## a-InGaZnO$_4$, Zn atom (with a share of the trapped electrons; neighbours O at 1.96, 2.00 and 2.18 Å; nearest metal Zn at 2.55 Å; 4.4 Å from the defect) at an O vacancy holding one H (charge -1; as H on metal; the missing O was bonded to 1 In, 2 Ga and 1 Zn; nearest metals Ga at 1.8 Å, Ga at 2.1 Å, In at 2.3 Å, Zn at 2.4 Å and In at 3.7 Å)
LAK on r2SCAN geometries results
remark: such values missed their lab check; a learned potential made the glass; metals trap two of the electrons, and in HSE06 such forms are almost never as stable as charge +1
quadrupole coupling C_Q of ⁶⁷Zn: -19.5 MHz
field-gradient asymmetry η: 0.65

## non-crystalline In-Zn oxide of metal composition In:Zn = 1:3, Zn atom (bonded to 4 O; 3.25 Å from the defect) at an O vacancy (charge 0; the missing O was bonded to 1 In and 3 Zn; nearest metals Zn at 1.6 Å, Zn at 1.8 Å, In at 1.9 Å, Zn at 3.1 Å and Zn at 3.2 Å)
r²SCAN results
remark: such values missed their lab check; a learned potential made the glass; it may ionize in a larger cell
quadrupole coupling C_Q of ⁶⁷Zn: 15.3 MHz
field-gradient asymmetry η: 0.47